Simulation summary

compound  system  method  remark  E − E_Pca2_1 [meV per formula unit]
Zn/Mo co-doped tetragonal ZrO2 (P42/nmc) with 3.12% Zn and 3.12% Mo on the cation sites  zero stress, one Zr30ZnMoO64 special quasirandom structure (SQS)  GGA-PBEsol  the same calculation in r2SCAN+rVV10 missed its lab check  8.3
Ca/W co-doped tetragonal HfO2 (P42/nmc) with 6.25% Ca and 6.25% W on the cation sites  zero stress, one Hf28Ca2W2O64 special quasirandom structure (SQS)  r2SCAN meta-GGA  the same calculation in r2SCAN+rVV10 missed its lab check; the tetragonal cell is distorted, and is tetragonal only on average  17.4
tetragonal (P42/nmc) ZrO2 with Y on 3.12% of the cation sites and V on 3.12% of the cation sites  stress-free, one quasi-random Zr30YVO64 cell  HSE06 on r2SCAN+rVV10 geometries  the same calculation in r2SCAN+rVV10 missed its lab check  -1.8
strontium and molybdenum co-doped ZrO2, monoclinic P21/c polymorph, 6.25% and 6.25% of cation sites respectively  zero stress, one Zr28Sr2Mo2O64 special quasirandom structure (SQS)  GGA-PBEsol  not checked against measurements  -31.1
monoclinic (P21/c) HfO2 with Mg on 6.25% of the cation sites and Nb on 12.5% of the cation sites  stress-free, one quasi-random Hf26Nb4Mg2O64 cell  DFT-LDA  not checked against measurements  -62.2
tetragonal (P42/nmc) ZrO2 with Tm on 18.8% of the cation sites and compensating vacancies on 4.69% of the O sites  stress-free, one quasi-random Zr26Tm6O61 cell  r2SCAN meta-GGA  the same calculation in r2SCAN+rVV10 missed its lab check; the polar phase is strongly distorted; the tetragonal cell has distorted in this method; nearer to cubic than to tetragonal  -59.7
antipolar orthorhombic Pbca HfO2 with a europium cation fraction of 6.25% and a compensating oxygen-vacancy concentration of 1.56% of O sites  zero stress, one Hf30Eu2O63 special quasirandom structure (SQS)  HSE06 on r2SCAN+rVV10 geometries  not checked against measurements  -10.0
centrosymmetric tetragonal P42/nmc HfO2 with Se on 1.56% of the anion positions  supercell of Hf32O63Se, σ_ij = 0 for all components  r2SCAN+rVV10  this method missed its lab check; the tetragonal cell is distorted, and is tetragonal only on average  71.6
antipolar orthorhombic Pbca Hf0.5Zr0.5O2 with cation fractions of 9.38% scandium and 9.38% phosphorus  zero stress, one Hf13Zr13Sc3P3O64 special quasirandom structure (SQS)  r2SCAN+rVV10  not checked against measurements  48.8
cation-anion co-doped HfO2 (Gd on 12.5% of metal sites, F on 6.25% of anion sites) in the antipolar orthorhombic Pbca phase  zero stress, one Hf28Gd4O60F4 special quasirandom structure (SQS)  r2SCAN meta-GGA  not checked against measurements  -11.8
monoclinic (P21/c) Hf0.75Zr0.25O2 with Gd on 12.5% of the cation sites and compensating vacancies on 3.12% of the O sites  stress-free, one quasi-random Hf21Zr7Gd4O62 cell  r2SCAN+rVV10  not checked against measurements  -13.3
tetragonal (P42/nmc) HfO2 with Ca on 6.25% of the cation sites and Nb on 12.5% of the cation sites  stress-free, one quasi-random Hf26Nb4Ca2O64 cell  DFT-LDA  the same calculation in r2SCAN+rVV10 missed its lab check; the tetragonal cell is distorted, and is tetragonal only on average  37.4